Simulation summary

r²SCAN + spin-orbit coupling gives MgZrB₂O₆ (R3̄, no. 148) a valence-band spin splitting Δ_v of 0.00 meV, a valence-band linear Rashba/Dresselhaus spin-splitting coefficient of 0.00 eV Å, an energy separation of the spin-split conduction bands of 0.00 meV and a coefficient α of the linear-in-k spin splitting in the conduction band of 0.00 eV Å. r²SCAN + spin-orbit coupling gives Al₄BaO₇ (Pmn2₁, no. 31) a valence-band spin splitting Δ_v of 0.00 meV and an energy separation of the spin-split conduction bands of 0.00 meV. r²SCAN + spin-orbit coupling predicts that Fe₄TiSi₃ (P4/mmm, no. 123) has a valence-band spin splitting Δ_v of 0.00 meV, a valence-band linear Rashba/Dresselhaus spin-splitting coefficient of 0.00 eV Å, an energy separation of the spin-split conduction bands of 0.00 meV and a coefficient α of the linear-in-k spin splitting in the conduction band of 0.00 eV Å. r²SCAN + spin-orbit coupling gives C22H16N2O12 (P-1) a valence-band spin splitting Δ_v of 0.00 meV, a valence-band linear Rashba/Dresselhaus spin-splitting coefficient of 0.00 eV Å, an energy separation of the spin-split conduction bands of 0.00 meV and a coefficient α of the linear-in-k spin splitting in the conduction band of 0.00 eV Å.